Calculations on NaSr3Hf2Ta3N10(151) (C2) with r2SCAN yield a surface energy per unit area of 0.85 J m-2.
With r2SCAN, we obtain for L21 Fe2TaAl(100) (spin-unpolarized) (remark: may be polar) a surface energy per unit area of 3.84 J m-2.
With r²SCAN+rVV10, we obtain for NaSn2O3(OH)3(13-1) (Cm) a surface energy per unit area of 0.99 J m-2.
With r2SCAN, we obtain for olivine-type LiInSiO4(010) a surface energy per unit area of 1.09 J m-2.
Calculations on Tl5Ir3O14(10-11) (R-3m) with r2SCAN yield a surface energy per unit area of 1.15 J m-2.
With r2SCAN, we obtain for Al4Sn3Ta3S20(011) (P1) a surface energy per unit area of 0.12 J m-2.
With r2SCAN, we obtain for Al3F11(011) (P2_1/c) a surface energy per unit area of 0.88 J m-2.
Calculations on Ni4B3(110) (C222_1) (spin-unpolarized) with r2SCAN yield a surface energy per unit area of 2.19 J m-2.
With r2SCAN, we obtain for the (10-2) surface of CdAl3PbAs5 (P1) a surface energy per unit area of 0.71 J m-2.
With r2SCAN, we obtain for Ni12Ge4BTe7(0001) (R3m) (spin-unpolarized) a surface energy per unit area of 0.06 J m-2.
With r²SCAN+D4, we obtain for the (012) surface of LaBiSe3 (P21/m) a surface energy per unit area of 0.40 J m-2.
Calculations on Be3Al2C3(40-1) (Cm) with r2SCAN (remark: may be polar) yield a surface energy per unit area of 1.84 J m-2.
Calculations on Ta2Si(312) (I4/mcm) with r2SCAN yield a surface energy per unit area of 2.80 J m-2.
With r2SCAN, we obtain for the (21-30) surface of Ca6PtGa2 (P-62m) a surface energy per unit area of 0.63 J m-2.
Calculations on the (10-1) surface of ZnTiV2O8 (C2/m) with r2SCAN yield a surface energy per unit area of 0.51 J m-2.
Calculations on ordered GaSb0.2As0.8(120) (I-4) with r²SCAN+rVV10 yield a surface energy per unit area of 0.80 J m-2.
Calculations on Zn4TeSe2S(001) (I-42m) with r2SCAN yield a surface energy per unit area of 0.56 J m-2.
With r2SCAN, we obtain for the (101) surface of HfTaBC (Cmcm) a surface energy per unit area of 2.39 J m-2.
With r2SCAN, we obtain for BaIrO3(021) (C2/c) a surface energy per unit area of 0.88 J m-2.
Calculations on Hg4Ti2Te3S(0001) (P-3m1) with r2SCAN yield a surface energy per unit area of 0.08 J m-2.
Calculations on Tl4AlBr3Cl4(20-21) (P6_3) with r²SCAN+rVV10 yield a surface energy per unit area of 0.21 J m-2.
Calculations on BaSc3O5(132) (Cmcm) with r2SCAN yield a surface energy per unit area of 0.78 J m-2.
With r2SCAN, we obtain for RbTl2I3(10-10) (P-3m1) a surface energy per unit area of 0.14 J m-2.
With r2SCAN, we obtain for the (001) surface of Mg2HfSn3I14 (P1) (remark: may be polar) a surface energy per unit area of 0.11 J m-2.
With r2SCAN, we obtain for Tm3Al5O12 garnet(100) (terminated at a different atomic plane) (remark: may be polar) a surface energy per unit area of 2.65 J m-2.
Calculations on Mn6Pd7Ge5(101) (Imm2) with r2SCAN yield a surface energy per unit area of 1.17 J m-2.
Calculations on SrRh(221) (Pm-3m) with r2SCAN yield a surface energy per unit area of 0.36 J m-2.
With r2SCAN, we obtain for Ta2WN5(110) (C2/m) a surface energy per unit area of 1.18 J m-2.
With r2SCAN, we obtain for NiAs-type MgSe(10-10) (P6_3/mmc) a surface energy per unit area of 0.69 J m-2.
With r²SCAN+rVV10, we obtain for the (100) surface of BaAg2O2 (I41/amd) a surface energy per unit area of 0.72 J m-2.
Calculations on Dy4Cu6S9(30-31) (P-3m1) with r2SCAN yield a surface energy per unit area of 0.49 J m-2.
Calculations on the (111) surface of ZrCoGa2Al3 (Cmmm) (no spin) with r2SCAN yield a surface energy per unit area of 1.38 J m-2.